First-principles data

## molybdenum lead oxide (MoPbO₄) [I4₁md]
HSE06 results
computed band gap: 2.0 eV

## Fe₄Ni₅ intermetallic [I4/mmm], (100) facet, 3.8 Å thick layer
HSE06 results
near-Fermi-level density of states (DOS, window half-width ≈ 0.2 eV): 0.192 states/eV per atom
spin polarization near the Fermi level: 35.31 %
highest spin moment of any atom: 3.350 μB

## VW₃CN₃ [P3m1], neutral tungsten vacancy (Vac_W) (site 1 of 3), supercell of 32 atoms
HSE06 results
near-Fermi-level density of states (DOS, window half-width ≈ 0.4 eV): 0.275 states/eV per atom

## manganese ruthenium zinc nitride (Mn₂RuZnN) [P4/mmm]
PBEsol results
near-Fermi-level density of states (DOS, window half-width ≈ 0.4 eV): 0.673 states/eV per atom
highest spin moment of any atom: 2.046 μB

## Co2AlSi2 [P-3m1], Li substituting for Al, 1 in 6
r2SCAN results
cell parameter a: 3.884 Å
lattice parameter c: 4.583 Å
average distance from the impurity site to the 6 nearest atoms: 2.361 Å
relative change in volume per atom: -0.511 %

## Ti3FeN [Cmcm], (110) surface, 8.6 Å film
LDA results
near-Fermi-level density of states (DOS, window half-width ≈ 0.2 eV): 0.792 states/eV per atom

## La₂IrPd intermetallic [Fm3̄m], nickel substitutional on iridium (Ni_Ir), 1 of 8 replaced
r2SCAN+rVV10 results
near-Fermi-level density of states (DOS, window half-width ≈ 0.4 eV): 0.582 states/eV per atom

## TiHf2NbC4 [R3m]
HSE06 results
near-Fermi-level density of states (DOS, window half-width ≈ 0.2 eV): 0.187 states/eV per atom